Calculated properties

GaNi (space group P6/mmm) was studied in DFT-r2SCAN, where its ρ equals 7.69 g/cc, its atomisation energy per atom equals 4.15 eV/atom and its DOS at EF equals 0.365 per eV per atom. BaVO6P (space group C2) was studied in DFT-r2SCAN, where its ρ equals 4.11 g/cc, its energy relative to competing phases equals 51 meV/atom and its atomisation energy per atom equals 5.79 eV/atom. Measurements on WHgO4 (monoclinic, C2/c) find a density of 9.212 g/cm³. WHgO4 (space group P2/c) was studied in DFT-r2SCAN, where its ρ equals 9.47 g/cc, its energy relative to competing phases equals 24 meV/atom and its atomisation energy per atom equals 4.98 eV/atom. Within DFT-PBEsol, Pb3Tl3Sr2 (space group P-6m2) is found to have a ρ of 9.83 g/cc and a DOS at EF of 0.40 per eV per atom. Li2SeCl6 (space group P312) was studied in r2SCAN+rVV10, where its ρ equals 2.67 g/cc, its energy relative to competing phases equals 53 meV/atom and its atomisation energy per atom equals 2.72 eV/atom. Within DFT-r2SCAN, In2Pd4S (space group P4/mmm) is found to have a ρ of 9.40 g/cc, an energy relative to competing phases of 236 meV/atom, an atomisation energy per atom of 3.79 eV/atom and a DOS at EF of 0.26 per eV per atom. BeYKSe3 (space group Cmcm) was studied in r2SCAN+rVV10, where its ρ equals 4.02 g/cc, its energy relative to competing phases equals 55 meV/atom and its atomisation energy per atom equals 4.51 eV/atom. CrRb2Cl6 (space group I4/mmm) was studied in r2SCAN+rVV10, where its ρ equals 3.11 g/cc, its energy relative to competing phases equals 28 meV/atom and its atomisation energy per atom equals 3.27 eV/atom.